Relaxed structures from a DFT study of Li on Al's site in Al7BN8 (Cm)

They can include metastable forms and reference structures, such as a clean host or a free molecule. Learned potentials proposed many of the starting structures, and made any amorphous part.

A periodic cell (Al41B6LiN48, atomic moments summing to 1.4 μB), relaxed in r2SCAN with forces of up to 0.18 eV/Å left:
96
Lattice="9.7657 0 0.0055 4.8829 -9.1373 0.0027 -0.0177 0 -10.5579" pbc="T T T"
Al 9.741 -6.096 -10.551
Al 4.867 -3.052 -10.551
Al 5.003 -6.11 -10.514
N 12.886 -6.077 -10.54
Al 9.885 -3.054 -10.544
N 8.008 -3.049 -10.533
N 3.131 0.001 -10.532
Al 5.002 -0.002 -10.537
N 5.473 -7.668 -9.708
Al 12.267 -7.574 -9.687
Al 7.369 -1.552 -9.659
Al 2.499 -1.492 -9.651
N 10.383 -1.509 -9.652
Al 7.312 -7.661 -9.636
N 10.379 -7.592 -9.634
Al 2.483 -4.599 -9.643
N 10.367 -4.597 -9.636
N 5.48 -4.543 -9.631
Al 7.357 -4.541 -9.641
N 5.495 -1.55 -9.642
Li 5.024 -7.581 -7.889
Al 9.824 -7.626 -7.859
Al 9.816 -4.552 -7.864
Al 9.823 -1.56 -7.904
Al 4.98 -1.524 -7.864
N 7.912 -7.759 -7.793
N 12.58 -7.409 -7.768
N 3.015 -4.683 -7.793
Al 4.945 -4.616 -7.848
N 7.909 -4.447 -7.796
N 7.925 -1.627 -7.813
N 3.073 -1.412 -7.803
N 10.428 -9.134 -6.989
Al 7.332 -6.113 -6.973
N 10.551 -6.077 -7.003
B 12.196 -6.043 -6.976
B 7.324 -3.071 -6.989
Al 2.503 -3.041 -6.981
N 5.709 -3.046 -7.014
N 10.423 -3.04 -6.997
B 2.519 -0.031 -6.987
Al 7.381 -0.018 -6.963
N 5.528 -6.058 -6.945
N 0.952 -0.161 -6.933
N 12.727 -6.074 -5.382
N 7.862 -3.048 -5.402
N 3.014 -0.004 -5.38
Al 9.783 -9.135 -5.259
N 12.911 -9.128 -5.251
Al 4.872 -6.084 -5.282
N 8.018 -6.095 -5.252
Al 5.017 -3.054 -5.255
N 3.137 -3.041 -5.256
Al 9.759 -3.043 -5.28
Al 5.01 -9.108 -5.214
Al 9.886 -6.088 -5.24
Al 7.383 -7.578 -4.355
Al 12.263 -7.631 -4.356
Al 7.368 -4.608 -4.363
Al 2.495 -4.525 -4.358
N 10.378 -4.533 -4.356
Al 2.507 -1.554 -4.36
N 5.51 -1.5 -4.357
Al 7.386 -1.496 -4.363
N 10.385 -1.545 -4.365
N 5.501 -7.575 -4.341
N 10.386 -7.635 -4.347
N 5.492 -4.587 -4.338
Al 4.967 -7.62 -2.56
Al 9.84 -7.602 -2.57
Al 4.962 -4.554 -2.567
Al 9.839 -4.582 -2.578
Al 4.964 -1.535 -2.576
Al 9.844 -1.517 -2.579
N 12.81 -7.737 -2.516
N 7.926 -7.489 -2.512
N 7.927 -4.694 -2.519
N 3.043 -4.436 -2.519
N 3.047 -1.651 -2.521
N 7.929 -1.401 -2.525
N 10.594 -9.135 -1.735
B 12.223 -9.136 -1.723
N 5.71 -6.082 -1.73
B 7.335 -6.095 -1.707
N 10.428 -6.09 -1.709
Al 12.27 -6.082 -1.705
B 2.462 -3.048 -1.721
N 5.549 -3.04 -1.706
Al 7.388 -3.05 -1.703
N 10.595 -3.049 -1.74
N 0.665 -0.014 -1.736
Al 2.504 -0.001 -1.699
N 7.864 -6.097 -0.109
N 2.986 -3.048 -0.12
N 7.867 -0.005 -0.131
Al 0.007 0 -0.012

A periodic cell (Al41B6LiN48, charge +2, atomic moments summing to 1.3 μB), relaxed in r2SCAN with forces of up to 0.21 eV/Å left:
96
Lattice="9.7657 0 0.0055 4.8829 -9.1373 0.0027 -0.0177 0 -10.5579" pbc="T T T"
Al 4.879 -6.037 -10.503
Al 4.835 -3.062 -10.541
N 7.996 -3.069 -10.548
Al 9.871 -3.049 -10.52
N 3.117 -0.012 -10.514
Al 12.124 -7.657 -9.96
Al 7.985 -7.557 -9.684
N 10.289 -7.589 -9.696
Al 7.324 -1.616 -9.656
Al 2.454 -4.59 -9.607
N 5.448 -4.57 -9.6
N 10.356 -4.588 -9.61
Al 7.342 -4.546 -9.631
N 5.46 -1.57 -9.623
Al 2.472 -1.478 -9.594
N 10.359 -1.497 -9.604
N 4.614 -7.807 -9.209
N 13.337 -7.963 -8.444
N 8.04 -7.341 -7.934
Al 9.778 -4.524 -7.853
Al 9.87 -7.517 -7.831
Al 4.969 -4.606 -7.792
N 7.898 -4.339 -7.796
N 7.922 -1.679 -7.832
Al 9.83 -1.568 -7.827
Al 4.988 -1.49 -7.835
Li 5.963 -7.727 -7.704
N 3.014 -4.693 -7.734
N 3.077 -1.425 -7.732
N 10.515 -9.05 -7.052
N 10.655 -6.009 -6.972
Al 7.38 -5.941 -6.958
N 10.429 -3.076 -6.972
N 5.699 -3.015 -7.003
B 7.331 -3.038 -7.008
Al 7.477 -0.075 -7.046
N 5.579 -6.047 -6.947
Al 2.494 -3.038 -6.931
N 0.949 -0.26 -6.864
B 12.101 -5.653 -6.741
B 2.367 -0.45 -6.719
N 12.727 -6.016 -5.397
N 7.863 -3.031 -5.405
N 3.025 -0.059 -5.364
Al 9.808 -9.13 -5.301
N 12.912 -9.092 -5.316
Al 4.904 -6.086 -5.301
Al 9.758 -3.027 -5.254
Al 5.017 -9.129 -5.231
N 8.028 -6.069 -5.234
Al 9.873 -6.063 -5.21
N 3.132 -3.029 -5.218
Al 5.018 -3.045 -5.243
Al 7.37 -7.577 -4.383
N 10.374 -7.628 -4.377
Al 12.245 -7.623 -4.395
Al 7.356 -4.585 -4.359
N 5.507 -1.485 -4.372
Al 7.382 -1.48 -4.403
N 5.489 -7.583 -4.336
N 5.478 -4.59 -4.319
Al 2.493 -4.48 -4.297
N 10.386 -4.519 -4.334
Al 2.482 -1.57 -4.289
N 10.368 -1.538 -4.297
N 12.784 -7.726 -2.557
Al 4.931 -7.621 -2.57
Al 9.812 -7.606 -2.606
Al 9.806 -4.556 -2.583
Al 4.934 -1.552 -2.602
N 7.9 -1.402 -2.562
N 7.896 -7.494 -2.518
N 7.891 -4.697 -2.523
Al 4.955 -4.558 -2.55
N 3.039 -4.41 -2.485
N 3.016 -1.649 -2.467
Al 9.819 -1.506 -2.549
N 10.417 -6.083 -1.762
Al 12.248 -6.064 -1.769
B 7.29 -0.074 -1.797
N 5.667 -0.01 -1.788
Al 7.356 -9.125 -1.677
N 5.675 -6.121 -1.654
B 7.337 -6.089 -1.723
Al 7.363 -3.05 -1.714
B 2.438 -3.034 -1.685
N 5.525 -3.041 -1.692
N 10.572 -3.04 -1.706
N 5.507 -9.111 -1.638
N 7.761 -0.094 -0.253
N 7.874 -6.058 -0.182
Al 9.802 -6 -0.066
N 2.961 -3.042 -0.064
N 12.815 -6.08 -0.003
Al 5.024 -0.084 -0.037
Al 9.62 -0.14 -0.004

A periodic cell (Al41B6LiN48, charge +4), relaxed in r2SCAN with forces of up to 0.34 eV/Å left:
96
Lattice="9.7657 0 0.0055 4.8829 -9.1373 0.0027 -0.0177 0 -10.5579" pbc="T T T"
N 7.985 -9.119 -10.512
Al 9.741 -6.087 -10.532
Al 4.989 -6.031 -10.541
Al 4.836 -3.062 -10.549
N 8.016 -3.085 -10.53
Al 9.891 -3.084 -10.545
Al 4.988 -0.006 -10.538
Al 12.269 -7.634 -9.942
Al 7.294 -1.62 -9.712
Al 7.429 -7.663 -9.59
N 10.449 -7.596 -9.604
Al 2.465 -4.601 -9.623
Al 7.346 -4.551 -9.615
N 10.362 -4.603 -9.603
N 5.461 -4.541 -9.597
N 5.447 -1.552 -9.647
Al 2.504 -1.484 -9.641
N 10.374 -1.494 -9.631
N 5.325 -7.701 -9.521
N 13.945 -7.931 -8.777
Al 9.618 -1.651 -7.993
Al 9.811 -4.502 -7.85
Al 5.055 -1.538 -7.86
N 13.936 -8.694 -7.754
Al 9.956 -7.56 -7.829
Al 4.945 -4.641 -7.813
N 7.924 -4.454 -7.781
N 7.786 -1.819 -7.831
N 3.099 -1.306 -7.763
N 7.976 -7.771 -7.735
N 2.983 -4.653 -7.721
Li 5.91 -7.841 -7.486
B 7.929 -9.135 -6.969
N 10.522 -9.097 -6.997
N 5.58 -6.098 -6.971
N 10.624 -5.996 -6.954
N 5.668 -3.079 -6.988
B 7.282 -3.133 -6.99
N 10.409 -2.936 -6.997
Al 7.379 -6.016 -6.914
Al 2.494 -2.933 -6.945
Al 7.444 -0.248 -6.916
B 12.083 -5.625 -6.732
N 7.924 -9.116 -5.452
N 12.716 -6.016 -5.403
N 7.843 -3.053 -5.389
Al 4.888 -6.066 -5.315
Al 9.738 -3.027 -5.264
Al 9.863 -9.119 -5.234
N 8.029 -6.071 -5.219
Al 9.868 -6.05 -5.186
Al 4.993 -3.062 -5.235
N 3.121 -3.013 -5.243
N 7.948 -0.008 -5.197
Al 14.597 -9.115 -4.904
N 5.503 -7.566 -4.36
Al 7.398 -7.554 -4.356
Al 2.527 -1.533 -4.351
N 10.401 -1.526 -4.363
N 10.367 -7.605 -4.336
Al 12.217 -7.59 -4.348
N 5.477 -4.597 -4.329
Al 7.353 -4.6 -4.328
Al 2.487 -4.457 -4.298
N 10.378 -4.501 -4.332
Al 7.325 -1.55 -4.319
N 5.469 -1.504 -4.342
Al 4.949 -7.587 -2.551
Al 9.828 -7.598 -2.554
Al 9.818 -4.583 -2.556
Al 4.954 -4.548 -2.56
Al 4.937 -1.544 -2.555
Al 9.848 -1.546 -2.564
N 12.802 -7.718 -2.532
N 7.914 -7.49 -2.512
N 7.909 -4.726 -2.489
N 3.038 -4.407 -2.491
N 3.027 -1.636 -2.503
N 7.926 -1.425 -2.53
B 7.317 -0.054 -1.773
N 5.547 -9.131 -1.746
Al 7.39 -9.127 -1.7
N 5.711 -6.096 -1.705
B 7.329 -6.103 -1.726
N 10.416 -6.09 -1.685
Al 12.255 -6.049 -1.724
Al 7.374 -3.08 -1.691
B 2.448 -3.04 -1.707
N 5.539 -3.045 -1.691
N 10.591 -3.048 -1.725
N 5.697 -0.001 -1.74
N 7.853 -0.09 -0.216
N 7.83 -6.135 -0.052
N 2.962 -3.043 -0.08
Al 9.72 -0.132 -0.106
N 12.915 -6.063 0.008

A periodic cell (Al41B6LiN48, charge -1, atomic moments summing to 0.7 μB), relaxed in r2SCAN with forces of up to 0.22 eV/Å left:
96
Lattice="9.7657 0 0.0055 4.8829 -9.1373 0.0027 -0.0177 0 -10.5579" pbc="T T T"
Al 4.885 -9.132 -10.551
Al 4.873 -3.039 -10.551
N 8.02 -9.131 -10.526
Al 9.893 -9.132 -10.528
Al 5.01 -6.1 -10.522
Al 9.75 -6.096 -10.549
N 12.893 -6.063 -10.539
N 8.012 -3.049 -10.532
Al 9.89 -3.048 -10.528
N 5.471 -7.645 -9.722
Al 12.289 -7.565 -9.68
Al 7.306 -7.653 -9.63
N 10.394 -7.587 -9.628
Al 2.486 -4.588 -9.642
N 10.37 -4.598 -9.632
N 5.482 -4.531 -9.638
Al 7.36 -4.54 -9.639
Al 7.383 -1.554 -9.646
Al 2.493 -1.484 -9.639
N 5.504 -1.541 -9.638
N 10.38 -1.509 -9.636
Li 5.12 -7.653 -7.852
Al 9.8 -7.622 -7.86
Al 4.952 -4.604 -7.85
Al 9.817 -4.554 -7.858
Al 4.969 -1.51 -7.859
N 7.904 -7.739 -7.802
N 12.588 -7.406 -7.768
N 3.022 -4.681 -7.8
N 7.91 -4.44 -7.799
N 7.934 -1.632 -7.807
Al 9.863 -1.517 -7.844
N 3.068 -1.421 -7.807
N 10.438 -9.121 -6.995
Al 7.329 -6.111 -6.98
N 10.557 -6.087 -7.01
N 5.525 -6.038 -6.954
B 12.203 -6.044 -6.981
B 7.329 -3.056 -6.996
N 10.42 -3.065 -6.994
Al 2.495 -3.04 -6.983
N 5.71 -3.03 -7.018
B 2.418 -0.039 -6.975
Al 7.403 -0.012 -6.959
N 0.89 -0.122 -6.949
N 12.736 -6.08 -5.378
N 7.865 -3.046 -5.399
N 3.009 -0.004 -5.369
Al 5.04 -9.135 -5.271
Al 9.774 -9.132 -5.269
Al 4.881 -6.096 -5.292
N 8.02 -6.094 -5.253
N 3.138 -3.04 -5.254
Al 5.018 -3.047 -5.261
Al 9.767 -3.044 -5.278
N 12.917 -9.129 -5.242
Al 9.89 -6.091 -5.247
Al 7.378 -7.584 -4.364
Al 12.274 -7.638 -4.354
Al 7.371 -4.605 -4.371
Al 2.499 -4.529 -4.364
Al 2.493 -1.552 -4.362
N 5.511 -1.495 -4.357
Al 7.391 -1.491 -4.365
N 5.498 -7.588 -4.343
N 10.393 -7.635 -4.348
N 5.492 -4.585 -4.342
N 10.382 -4.542 -4.35
N 10.377 -1.559 -4.338
Al 4.971 -7.626 -2.566
Al 9.841 -7.601 -2.574
Al 4.963 -4.551 -2.573
Al 9.841 -4.577 -2.574
Al 4.964 -1.531 -2.579
Al 9.845 -1.517 -2.572
N 12.812 -7.736 -2.508
N 7.927 -7.487 -2.514
N 7.928 -4.689 -2.521
N 3.044 -4.437 -2.519
N 3.048 -1.649 -2.517
N 7.927 -1.399 -2.517
Al 7.388 -9.135 -1.691
N 10.596 -9.132 -1.733
B 12.229 -9.134 -1.711
N 5.713 -6.076 -1.741
B 7.338 -6.091 -1.708
N 10.43 -6.09 -1.711
Al 12.272 -6.083 -1.7
N 10.596 -3.05 -1.727
B 2.464 -3.044 -1.714
N 5.55 -3.037 -1.71
Al 7.389 -3.046 -1.699
N 0.668 -0.014 -1.728
N 7.873 -6.09 -0.115
N 2.992 -3.038 -0.121
N 7.876 -0.006 -0.124

A periodic cell (Al41B6LiN48, charge +1, atomic moments summing to 0.7 μB), relaxed in r2SCAN with forces of up to 0.43 eV/Å left:
96
Lattice="9.7657 0 0.0055 4.8829 -9.1373 0.0027 -0.0177 0 -10.5579" pbc="T T T"
N 7.966 -9.111 -10.482
Al 4.898 -6.073 -10.504
Al 4.834 -3.054 -10.537
N 7.986 -3.077 -10.549
Al 9.86 -3.072 -10.518
Al 4.987 -0.009 -10.54
Al 12.272 -7.657 -9.925
N 10.449 -7.601 -9.665
Al 7.33 -1.598 -9.681
Al 7.477 -7.588 -9.596
N 5.442 -4.558 -9.608
N 10.325 -4.619 -9.612
Al 12.198 -4.605 -9.614
Al 7.331 -4.549 -9.63
N 5.457 -1.55 -9.633
Al 2.474 -1.485 -9.6
N 10.362 -1.521 -9.618
N 5.002 -7.724 -9.457
N 13.609 -7.96 -8.58
N 8.083 -7.319 -7.953
Al 9.89 -7.519 -7.889
Al 9.764 -4.536 -7.853
Al 4.963 -4.594 -7.807
N 7.883 -4.34 -7.788
N 7.927 -1.672 -7.847
Al 9.834 -1.566 -7.845
Al 5.005 -1.473 -7.842
N 3.006 -4.687 -7.735
N 3.087 -1.42 -7.73
Li 5.585 -7.735 -7.623
N 10.545 -9.037 -7.051
Al 7.527 -0.057 -7.062
Al 7.369 -5.972 -6.969
N 10.656 -6.006 -6.963
N 10.422 -3.08 -6.977
N 5.696 -3.003 -7.002
B 7.324 -3.04 -7.01
N 5.566 -6.016 -6.929
Al 2.488 -3.032 -6.936
N 0.957 -0.281 -6.847
B 12.093 -5.642 -6.738
B 2.375 -0.44 -6.722
N 12.726 -6.009 -5.391
N 7.86 -3.027 -5.404
N 3.036 -0.055 -5.364
Al 9.822 -9.117 -5.307
N 12.923 -9.088 -5.313
Al 4.901 -6.069 -5.286
Al 9.757 -3.034 -5.256
N 8.02 -6.07 -5.236
Al 9.866 -6.071 -5.215
N 3.126 -3.03 -5.218
Al 5.013 -3.037 -5.243
Al 0.143 -0.004 -5.219
Al 7.373 -7.577 -4.38
N 10.379 -7.624 -4.365
Al 12.249 -7.617 -4.389
Al 7.354 -4.586 -4.356
N 5.504 -1.477 -4.368
Al 7.378 -1.477 -4.405
N 5.49 -7.58 -4.344
N 5.476 -4.575 -4.313
Al 2.48 -4.48 -4.291
N 10.372 -4.528 -4.324
Al 2.489 -1.568 -4.286
N 10.374 -1.552 -4.296
N 12.784 -7.718 -2.555
Al 4.933 -7.622 -2.572
Al 9.814 -7.609 -2.59
Al 9.798 -4.574 -2.559
Al 4.943 -1.541 -2.584
N 7.896 -1.41 -2.567
N 7.899 -7.5 -2.524
N 7.887 -4.703 -2.516
Al 4.944 -4.558 -2.545
N 3.025 -4.414 -2.485
N 3.026 -1.651 -2.465
Al 9.818 -1.519 -2.549
B 7.298 -0.074 -1.773
N 5.667 -0.007 -1.756
N 5.527 -9.128 -1.684
Al 7.369 -9.126 -1.676
N 5.669 -6.112 -1.685
B 7.309 -6.095 -1.717
N 10.388 -6.095 -1.719
Al 12.226 -6.068 -1.741
Al 7.357 -3.058 -1.714
B 2.434 -3.04 -1.681
N 5.521 -3.041 -1.692
N 10.568 -3.049 -1.704
N 7.819 -0.109 -0.264
N 7.805 -6.106 -0.153
N 2.956 -3.043 -0.067
Al 9.748 -6.105 0.003
N 12.838 -6.049 -0.014
Al 9.685 -0.108 -0.02

A periodic cell (Al41B6LiN48, charge +3, atomic moments summing to 0.7 μB), relaxed in r2SCAN with forces of up to 0.25 eV/Å left:
96
Lattice="9.7657 0 0.0055 4.8829 -9.1373 0.0027 -0.0177 0 -10.5579" pbc="T T T"
N 7.994 -9.117 -10.511
Al 9.883 -9.136 -10.529
Al 4.997 -6.065 -10.519
Al 9.751 -6.098 -10.526
N 12.9 -6.076 -10.532
Al 4.837 -3.067 -10.548
N 8.012 -3.095 -10.536
Al 12.332 -7.655 -9.862
N 5.448 -1.555 -9.654
Al 7.3 -1.627 -9.71
N 5.357 -7.722 -9.558
Al 7.381 -7.667 -9.596
N 10.476 -7.597 -9.596
Al 2.466 -4.605 -9.625
Al 7.349 -4.559 -9.621
N 10.364 -4.602 -9.612
N 5.462 -4.547 -9.6
Al 2.497 -1.484 -9.645
N 10.377 -1.515 -9.647
N 13.961 -7.922 -8.676
Al 9.602 -1.58 -7.999
Al 9.809 -4.478 -7.859
Al 5.069 -1.532 -7.862
Al 9.962 -7.558 -7.831
Al 4.937 -4.635 -7.817
N 7.924 -4.464 -7.789
N 7.76 -1.856 -7.833
N 3.106 -1.299 -7.765
N 7.977 -7.765 -7.739
N 2.975 -4.643 -7.72
N 14.051 -8.813 -7.638
Li 5.871 -7.782 -7.519
B 7.924 -9.126 -6.977
N 10.546 -9.093 -7
N 5.591 -6.063 -6.957
N 10.619 -5.983 -6.955
N 5.651 -3.081 -6.987
B 7.269 -3.134 -7.014
Al 2.482 -2.92 -6.951
N 10.396 -2.909 -7.013
Al 7.385 -6.016 -6.916
Al 7.485 -0.266 -6.913
B 12.078 -5.619 -6.732
N 7.932 -9.112 -5.456
N 12.712 -6.013 -5.4
N 7.836 -3.055 -5.384
Al 4.885 -6.059 -5.316
Al 9.731 -3.01 -5.277
Al 9.877 -9.116 -5.239
N 8.028 -6.07 -5.216
Al 9.868 -6.043 -5.187
Al 4.984 -3.062 -5.236
N 3.108 -3.009 -5.243
N 7.918 -0.019 -5.169
Al 14.596 -9.088 -5.051
N 5.494 -7.569 -4.375
Al 7.391 -7.556 -4.361
Al 2.512 -1.522 -4.359
N 10.386 -1.491 -4.394
N 10.364 -7.598 -4.334
Al 12.216 -7.598 -4.34
N 5.467 -4.594 -4.32
Al 7.346 -4.598 -4.331
Al 2.481 -4.457 -4.296
N 10.371 -4.489 -4.336
Al 7.321 -1.552 -4.309
N 5.459 -1.506 -4.34
Al 4.946 -7.604 -2.564
Al 9.827 -7.599 -2.552
Al 4.948 -4.56 -2.55
Al 9.815 -4.58 -2.557
Al 4.931 -1.546 -2.553
Al 9.839 -1.526 -2.584
N 12.802 -7.718 -2.528
N 7.912 -7.496 -2.517
N 7.904 -4.729 -2.494
N 3.03 -4.417 -2.487
N 3.021 -1.638 -2.51
N 7.918 -1.433 -2.524
B 7.319 -0.059 -1.752
N 5.545 -9.135 -1.744
Al 7.384 -9.13 -1.695
N 5.71 -6.105 -1.704
B 7.329 -6.109 -1.723
N 10.415 -6.089 -1.686
Al 12.257 -6.068 -1.704
N 5.534 -3.051 -1.693
Al 7.373 -3.082 -1.692
B 2.441 -3.043 -1.711
N 10.586 -3.042 -1.741
N 5.693 -0.004 -1.739
N 7.857 -0.094 -0.213
N 7.84 -6.141 -0.058
N 2.964 -3.046 -0.085
Al 9.738 -0.103 -0.075
Al 9.906 -3.079 0.005

A periodic cell (Al41B6LiN48, charge -2), relaxed in r2SCAN with forces of up to 0.25 eV/Å left:
96
Lattice="9.7657 0 0.0055 4.8829 -9.1373 0.0027 -0.0177 0 -10.5579" pbc="T T T"
Al 4.996 -6.109 -10.536
Al 9.757 -6.116 -10.542
N 12.889 -6.105 -10.537
Al 4.875 -3.026 -10.545
N 8.006 -3.038 -10.539
Al 9.879 -3.033 -10.533
N 3.021 -0.002 -10.531
Li 4.984 -0.004 -10.538
Al 7.397 -7.666 -9.653
Al 12.188 -7.607 -9.665
Al 2.479 -4.613 -9.66
Al 7.361 -4.53 -9.658
Al 2.513 -1.475 -9.655
Al 7.307 -1.536 -9.667
N 5.491 -7.634 -9.629
N 10.368 -7.515 -9.589
N 5.482 -4.569 -9.647
N 10.366 -4.574 -9.645
N 5.488 -1.627 -9.592
N 10.374 -1.508 -9.626
Al 4.943 -7.601 -7.868
Al 9.837 -7.638 -7.878
Al 4.954 -4.574 -7.871
Al 9.836 -4.569 -7.869
Al 4.954 -1.504 -7.881
Al 9.825 -1.542 -7.866
N 7.909 -7.746 -7.778
N 12.797 -7.491 -7.792
N 3.031 -4.695 -7.806
N 7.914 -4.448 -7.804
N 7.913 -1.652 -7.795
N 3.025 -1.396 -7.78
N 5.534 -6.089 -6.996
Al 7.376 -6.099 -6.987
N 10.582 -6.086 -6.992
B 12.206 -6.1 -6.998
N 5.699 -3.057 -6.995
N 10.416 -3.054 -6.993
Al 2.493 -3.044 -6.989
B 7.324 -3.042 -7.002
N 0.809 -0.003 -7.017
B 2.449 -0.003 -7.002
N 5.536 -0.003 -6.976
Al 7.373 -0.003 -6.984
N 12.746 -6.095 -5.394
N 7.863 -3.048 -5.398
N 2.979 -0.002 -5.389
Al 4.877 -6.096 -5.281
N 8.008 -6.086 -5.256
Al 9.886 -6.089 -5.25
N 3.125 -3.056 -5.258
Al 5.003 -3.053 -5.253
Al 9.76 -3.046 -5.278
Al 0.127 -0.003 -5.261
Al 4.881 -0.003 -5.267
N 8.011 -0.002 -5.249
N 5.508 -7.59 -4.37
Al 7.391 -7.584 -4.355
N 10.367 -7.628 -4.355
Al 12.247 -7.648 -4.355
N 5.493 -4.602 -4.354
Al 7.375 -4.599 -4.362
Al 2.491 -4.543 -4.364
N 10.376 -4.54 -4.351
Al 2.509 -1.558 -4.358
N 10.392 -1.552 -4.367
N 5.485 -1.515 -4.357
Al 7.365 -1.496 -4.359
Al 4.966 -7.626 -2.589
Al 4.959 -4.559 -2.571
Al 9.842 -4.582 -2.568
Al 9.848 -1.517 -2.586
N 12.833 -7.71 -2.538
Al 9.863 -7.634 -2.537
N 7.932 -7.487 -2.521
N 7.927 -4.697 -2.525
N 3.044 -4.445 -2.527
N 3.05 -1.654 -2.523
Al 4.982 -1.507 -2.54
N 7.951 -1.434 -2.543
N 5.781 -0.001 -1.836
N 5.713 -6.097 -1.739
B 7.347 -6.102 -1.713
N 10.433 -6.085 -1.713
Al 12.271 -6.096 -1.701
N 5.552 -3.057 -1.716
B 2.465 -3.04 -1.714
Al 7.39 -3.046 -1.704
N 10.598 -3.044 -1.736
N 0.662 -0.002 -1.747
Al 2.517 -0.002 -1.676
B 7.304 0.001 -1.722
N 7.868 -6.08 -0.13
N 2.987 -3.062 -0.131
N 7.897 -0.002 -0.135
Al 0.034 -0.003 -0.005

A periodic cell (Al41B6LiN48, atomic moments summing to 1.4 μB), relaxed in r2SCAN with forces of up to 0.19 eV/Å left:
96
Lattice="9.7657 0 0.0055 4.8829 -9.1373 0.0027 -0.0177 0 -10.5579" pbc="T T T"
Al 4.851 -3.071 -10.554
Al -0.015 -0.001 -10.556
Li 9.964 -9.13 -10.477
Al 5.003 -6.106 -10.534
Al 9.747 -6.078 -10.543
N 12.893 -6.104 -10.533
N 8.003 -3.039 -10.537
Al 9.88 -3.037 -10.53
N 3.012 -0.011 -10.521
Al 12.195 -7.585 -9.654
Al 7.321 -1.553 -9.66
N 5.498 -7.647 -9.636
Al 7.399 -7.627 -9.624
N 10.347 -7.505 -9.603
Al 2.476 -4.616 -9.647
N 5.485 -4.567 -9.635
N 10.365 -4.57 -9.633
Al 7.363 -4.531 -9.645
N 5.46 -1.645 -9.603
Al 2.496 -1.521 -9.627
N 10.366 -1.495 -9.632
Al 4.946 -7.605 -7.862
Al 9.824 -7.629 -7.864
Al 4.947 -4.579 -7.859
Al 9.832 -4.562 -7.856
Al 4.932 -1.506 -7.858
Al 9.825 -1.537 -7.856
N 7.907 -7.744 -7.778
N 12.791 -7.493 -7.805
N 3.028 -4.697 -7.802
N 7.912 -4.447 -7.8
N 7.903 -1.651 -7.809
N 3.02 -1.399 -7.782
N 5.535 -6.093 -6.994
Al 7.376 -6.092 -6.977
N 10.583 -6.09 -6.998
B 12.209 -6.094 -7
Al 2.491 -3.052 -6.979
N 5.699 -3.047 -7.006
B 7.327 -3.048 -7.004
N 10.416 -3.047 -6.99
N 0.811 -0.001 -7.018
B 2.443 -0.004 -6.999
N 5.533 0 -6.989
Al 7.373 -0.002 -6.99
N 12.746 -6.092 -5.397
N 7.862 -3.051 -5.401
N 2.978 -0.003 -5.391
Al 4.879 -6.093 -5.281
Al 9.897 -6.091 -5.25
Al 5.013 -3.05 -5.254
N 3.138 -3.049 -5.253
Al 9.76 -3.048 -5.277
Al 0.129 -0.001 -5.264
Al 4.875 -0.001 -5.279
N 8.017 -0.002 -5.261
N 8.021 -6.094 -5.25
N 5.501 -7.59 -4.361
Al 7.379 -7.585 -4.369
Al 12.27 -7.644 -4.375
N 5.497 -4.597 -4.355
Al 7.379 -4.604 -4.367
Al 2.496 -4.54 -4.369
N 10.38 -4.543 -4.35
Al 2.495 -1.558 -4.372
Al 7.389 -1.498 -4.379
N 10.383 -1.55 -4.359
N 10.384 -7.647 -4.34
N 5.502 -1.493 -4.345
Al 4.977 -7.623 -2.584
Al 9.821 -7.551 -2.57
Al 4.96 -4.569 -2.579
Al 9.842 -4.573 -2.574
Al 4.938 -1.589 -2.576
Al 9.86 -1.518 -2.582
N 12.829 -7.733 -2.534
N 7.924 -7.494 -2.517
N 7.926 -4.698 -2.522
N 3.044 -4.447 -2.525
N 3.041 -1.653 -2.522
N 7.947 -1.414 -2.539
N 5.824 -0.001 -1.923
B 7.403 -0.001 -1.755
N 5.713 -6.095 -1.736
B 7.339 -6.085 -1.706
N 10.438 -6.077 -1.705
Al 12.278 -6.09 -1.697
B 2.453 -3.061 -1.708
N 5.552 -3.063 -1.709
Al 7.394 -3.053 -1.702
N 10.593 -3.045 -1.732
N 0.665 -0.002 -1.718
Al 2.511 -0.006 -1.716
N 7.866 -6.081 -0.127
N 2.976 -3.066 -0.129
N 7.845 -0.001 -0.138
